With SOGGA, we obtain for a neutral Ge vacancy defect in Ag3GeS4 [Pmn21] (32-atom supercell, referenced to the pure elements) (remark: doubtful: it includes the strain energy of another functional's geometry) a formation enthalpy of 1.59 eV.
Calculations on a neutral Cu-on-Au antisite (next to 3 Au) in La2Au3Cu [Pmm2] (24-atom cell, from the pure elements) with optB88-vdW (remark: doubtful: it includes the strain energy of another functional's geometry) yield a formation enthalpy of 0.74 eV.
With r²SCAN+D3(BJ), we obtain for a neutral Li-on-Zr antisite in Rb2Li2ZrTe4 [C2] (36-atom supercell, referenced to the pure elements) (remark: doubtful: it includes the strain energy of another functional's geometry) a formation enthalpy of 2.84 eV.
With DFT-HSE06, we obtain for a neutral N vacancy defect (next to 4 Hf and 2 Sc) in ScHf3N4 [Pm-3m] (32-atom supercell, referenced to the pure elements) (remark: doubtful: it includes the strain energy of another functional's geometry) a formation enthalpy of 4.03 eV.
With HSE06+D3(BJ), we obtain for a neutral Se-on-S antisite (site 3 of 4) in W3VS4Se4 [P3m1] (36-atom cell, from the pure elements) (remark: doubtful: it includes the strain energy of another functional's geometry) a formation enthalpy of 0.43 eV.
Calculations on a neutral Hf-on-Zr antisite in Hf6Zr2Mn [P-62m] (27-atom cell, from the pure elements) with DFT-PBEsol yield a formation enthalpy of -0.02 eV.
Calculations on a neutral Ta vacancy in Ta2RuSi2 [C2/m] (30-atom cell, from the pure elements) with DFT-r2SCAN yield a formation enthalpy of 2.63 eV.
With MACE-MPA-0 (machine-learned potential), we obtain for a neutral Al vacancy defect (site 2 of 4) in TiWPt2Al4 [Pmm2] (32-atom supercell, referenced to the pure elements) a formation enthalpy of 2.22 eV.
Calculations on a neutral Br vacancy defect (11-fold site) in BaBr2 [P31m] (27-site supercell, μ_Br at the Br-rich limit) with DFT-PBEsol yield a formation enthalpy of 4.01 eV.
With DFT-HSE06, we obtain for a neutral Sc interstitial in Sc4AuGa3 [Pmm2] (32-atom cell, from the pure elements) (remark: doubtful: it includes the strain energy of another functional's geometry) a formation enthalpy of 3.27 eV.
With DFT-r2SCAN, we obtain for a neutral La interstitial in LaPtAlSi2 [I4mm] (45-atom supercell, referenced to the pure elements) a formation enthalpy of 4.39 eV.
Calculations on a neutral Ni-on-Fe antisite (site 2 of 3) in Fe7Ni [I4/mmm] (32-site supercell, μ_Fe at the Fe-rich limit) with MACE-MPA-0 (machine-learned potential) yield a formation enthalpy of -0.10 eV.
With MS1, we obtain for a neutral Fr vacancy (6-fold site) in Fr4IrO4 [C2/m] (36-atom cell, from the pure elements) (remark: not the ground state; doubtful: it includes the strain energy of another functional's geometry) a formation enthalpy of 1.29 eV.
Calculations on a neutral Y vacancy (site 3 of 3) in Y7Pt3 [P63mc] (40-atom cell, Pt-rich) with PET-OMAD-S (machine-learned potential) yield a formation enthalpy of 0.64 eV.
With vdW-DF3-opt1, we obtain for a neutral S vacancy defect (site 6 of 8) in W2TiMoS8 [P3m1] (48-atom supercell, referenced to the pure elements) (remark: doubtful: it includes the strain energy of another functional's geometry) a formation enthalpy of 3.63 eV.
With DFT-HSE06, we obtain for a neutral Ga-on-In antisite (next to 1 As and 3 N) in InGaNAs [Cm] (32-atom supercell, referenced to the pure elements) (remark: doubtful: it includes the strain energy of another functional's geometry) a formation enthalpy of -0.02 eV.